First-principles data

PBE gives a (110)-oriented diamond cubic silicon surface [Fd-3m] (9.7 Å layer with hydrogen surface passivation) a distance between the film's outermost nuclei other than H of 7.697 Å and a shortest distance between two atoms other than H of 2.356 Å.
PBE gives a (001)-oriented SiGe surface [Pnma] (10.3 Å layer with hydrogen surface passivation) a distance between the film's outermost nuclei other than H of 7.933 Å and a shortest distance between two atoms other than H of 2.375 Å.
r2SCAN gives a (100)-oriented Ge3Si surface [C2/m] (13.0 Å layer with hydrogen surface passivation) a distance between the film's outermost nuclei other than H of 10.44 Å and a shortest distance between two atoms other than H of 2.348 Å.
PBE predicts that a (001)-oriented diamond-cubic germanium surface [Fd-3m] (5.8 Å layer with hydrogen surface passivation) has a distance between the film's outermost nuclei other than H of 4.213 Å and a shortest distance between two atoms other than H of 2.469 Å.
PBEsol predicts that a (11-20)-oriented Si3Ge2Sn surface [P3m1] (8.1 Å layer with hydrogen surface passivation) has a distance between the film's outermost nuclei other than H of 6.356 Å and a shortest distance between two atoms other than H of 2.348 Å.
r2SCAN gives a (10-10)-oriented 2H-silicon carbide surface (8.0 Å layer with hydrogen surface passivation) a distance between the film's outermost nuclei other than H of 6.165 Å and a shortest distance between two atoms other than H of 1.869 Å.
PBEsol gives a (110) slab of C (carbon) [Fd-3m] (5.0 Å layer with hydrogen surface passivation) a distance between the film's outermost nuclei other than H of 3.725 Å and a shortest distance between two atoms other than H of 1.519 Å.
PBEsol predicts that a (110)-oriented SnGe surface [F-43m] (4.3 Å layer with hydrogen surface passivation) has a distance between the film's outermost nuclei other than H of 2.108 Å and a shortest distance between two atoms other than H of 2.607 Å.
PBEsol gives a (010)-oriented Sn2SiGe3 surface [Cm] (4.2 Å layer with hydrogen surface passivation) a distance between the film's outermost nuclei other than H of 2.280 Å and a shortest distance between two atoms other than H of 2.392 Å.
PBE gives a (0001) slab of Sn (tin) [P6_3/mmc] (7.7 Å layer with hydrogen surface passivation) a distance between the film's outermost nuclei other than H of 4.650 Å and a shortest distance between two atoms other than H of 2.850 Å.
PBE predicts that a (010)-oriented Ge5Si surface [Imm2] (18.1 Å layer with hydrogen surface passivation) has a distance between the film's outermost nuclei other than H of 16.05 Å and a shortest distance between two atoms other than H of 2.418 Å.
PBEsol predicts that the (11-20) surface of SnSi3 [P3m1] (8.0 Å film, hydrogen-capped) has a distance between the film's outermost nuclei other than H of 6.316 Å and a shortest distance between two atoms other than H of 2.357 Å.